* hexagonal In₃Rh₂Sc₃(101̄0) slab [No. 189]: the study of adsorption in HSE06 (starting from r2SCAN's structures) HSE06-calculated oxygen adsorption energy ΔE_O -1.81 eV
* orthorhombic Al₂Se₂SrTe₂(011) slab [No. 66]: the study of adsorption in HSE06 (starting from r2SCAN+rVV10's structures) HSE06-calculated oxygen adsorption energy ΔE_O 0.78 eV, HSE06-calculated sulfur adsorption energy ΔE_S -0.04 eV, HSE06 adsorption energy of O relative to that of S 0.82 eV
* monoclinic As₂BaGa₂(121) slab [No. 14]: the study of adsorption in HSE06 (starting from r2SCAN's structures) HSE06-calculated oxygen adsorption energy ΔE_O -0.28 eV, HSE06-calculated sulfur adsorption energy ΔE_S -0.87 eV, HSE06 adsorption energy of O relative to that of S 0.59 eV
* rock-salt ScN [Fm-3m], (100) surface: the study of adsorption in HSE06 (starting from r2SCAN's structures) HSE06-calculated oxygen adsorption energy ΔE_O 1.296 eV
* Nb3Pd [Cmmm], (001) surface: the study of adsorption in HSE06 (starting from r2SCAN's structures) HSE06-calculated oxygen adsorption energy ΔE_O -2.028 eV
* CuGe2P3 [Cc], (010) surface: the study of adsorption in HSE06 (starting from r2SCAN's structures) HSE06-calculated oxygen adsorption energy ΔE_O 0.67 eV, HSE06-calculated sulfur adsorption energy ΔE_S 0.10 eV, HSE06 adsorption energy of O relative to that of S 0.58 eV
* orthorhombic AgAlCdTe₃(011) slab [No. 20]: the study of adsorption in HSE06 (starting from r2SCAN+rVV10's structures) HSE06-calculated oxygen adsorption energy ΔE_O 0.95 eV, HSE06-calculated sulfur adsorption energy ΔE_S 0.23 eV, HSE06 adsorption energy of O relative to that of S 0.715 eV
* orthorhombic IrLaSb(101) slab [No. 62]: the study of adsorption in HSE06 (starting from r2SCAN's structures) HSE06-calculated oxygen adsorption energy ΔE_O -0.71 eV, HSE06-calculated carbon adsorption energy ΔE_C 3.40 eV, HSE06 adsorption energy of C relative to that of O 4.11 eV
* monoclinic Ag₂GeHgSe₃Te(010) slab [No. 8]: the study of adsorption in HSE06 (starting from r2SCAN+rVV10's structures) HSE06-calculated oxygen adsorption energy ΔE_O 1.60 eV, HSE06-calculated sulfur adsorption energy ΔE_S 0.64 eV, HSE06 adsorption energy of O relative to that of S 0.958 eV
* Si4Te3Se [P2/c], (010) surface: the study of adsorption in HSE06 (starting from r2SCAN+rVV10's structures) HSE06-calculated oxygen adsorption energy ΔE_O 0.03 eV, HSE06-calculated sulfur adsorption energy ΔE_S -0.47 eV, HSE06 adsorption energy of O relative to that of S 0.50 eV
* monoclinic AgHgSe(201) slab [No. 12]: the study of adsorption in HSE06 (starting from r2SCAN's structures) HSE06-calculated oxygen adsorption energy ΔE_O 2.36 eV, HSE06-calculated sulfur adsorption energy ΔE_S 0.19 eV, HSE06 adsorption energy of O relative to that of S 2.17 eV
* orthorhombic Al₂CaSe₄(011) slab [No. 66]: the study of adsorption in HSE06 (starting from r2SCAN's structures) HSE06-calculated oxygen adsorption energy ΔE_O 1.45 eV, HSE06-calculated sulfur adsorption energy ΔE_S 0.50 eV, HSE06 adsorption energy of O relative to that of S 0.95 eV
* tetragonal V₄W₃(110) slab [No. 139]: the study of adsorption in HSE06 (starting from r2SCAN's structures) HSE06-calculated oxygen adsorption energy ΔE_O -2.455 eV
* tetragonal S₁₉Tm₁₀(001) slab [No. 86]: the study of adsorption in HSE06 (starting from r2SCAN+rVV10's structures) HSE06-calculated oxygen adsorption energy ΔE_O 1.00 eV, HSE06-calculated sulfur adsorption energy ΔE_S 0.37 eV, HSE06 adsorption energy of O relative to that of S 0.63 eV
* orthorhombic BeCa₂P₂(130) slab [No. 36]: the study of adsorption in HSE06 (starting from r2SCAN's structures) HSE06-calculated oxygen adsorption energy ΔE_O -0.52 eV, HSE06-calculated sulfur adsorption energy ΔE_S -0.98 eV, HSE06 adsorption energy of O relative to that of S 0.46 eV
* GeIrSe [P21], (100) surface: the study of adsorption in HSE06 (starting from r2SCAN+rVV10's structures) HSE06-calculated oxygen adsorption energy ΔE_O 1.32 eV, HSE06-calculated sulfur adsorption energy ΔE_S -0.52 eV, HSE06 adsorption energy of O relative to that of S 1.84 eV